Computed values

MgZn4SeS4 (Cm)
functional: GGA-PBEsol
electron band mass: 0.16 m_0